First-principles data

TM gives YCuIn (P-62m) a calculated energy gap of 0.00 eV.
r²SCAN+D3(BJ) gives Sb4S2Te3Se (Pm) a ΔEf of -0.23 eV atom⁻¹.
rVV10 predicts that SnGe3Se4 (Pm) has a calculated minimum direct energy gap of 0.818 eV.
DFT-PBEsol predicts that NaZnSeH (R-3m) has a C13 of 20.45 GPa, a C33 of 40.70 GPa, a C44 of 20.00 GPa, a Poisson's ratio νH in the Hill approximation of 0.251, a polycrystalline longitudinal sound velocity of 4.018 km/s and a S-wave velocity of the polycrystalline material of 2.317 km/s.
hybrid DFT (HSE06) gives Mg2AuZn3 (R-3m) a D(E) averaged from about 0.2 eV below to about 0.2 eV above EF of 0.200 states/eV per atom.
DFT (r2SCAN) predicts that CaCuGeSi2 (I4mm) has a calculated density of 4.393 g cm⁻³, a mean nearest-neighbor separation of 2.537 angstrom, an a-axis lattice constant of 4.227 angstrom, a lattice parameter c of 9.832 angstrom and a Cu-site bond length averaged over the 5 nearest neighbours of 2.380 angstrom.
DFT-PBEsol predicts that Hg4As5P3 (P1) has a conduction-band effective mass of 0.12 m0.
DFT-PBEsol predicts that Pb5S2Se3 (I4/mmm) (remark: doubtful: the gap is so narrow that the bands may be inverted) has a conduction-band effective mass of 0.11 m0.
LDA+U gives Eu3InO (Pm-3m) a magnetic moment per atom of 4.40 μB per atom.
PET-OMAD-S (machine-learned potential) gives MgCdSeS (Pmm2) an average volume per atom of 20.0 Å³/atom.
DFT (r2SCAN) gives SrAg2SiTe4 (I222) an a-axis lattice constant of 7.519 angstrom, a unit cell dimension b of 7.765 angstrom, a lattice parameter c of 8.515 angstrom, a calculated density of 5.624 g cm⁻³ and a mean nearest-neighbor separation of 2.701 angstrom.
rVV10 predicts that TiMoSSe3 (P3m1) (+0.8% biaxial strain parallel to (0001)) (remark: without LO-TO splitting) has a highest optical phonon frequency at Γ of 352 cm⁻¹.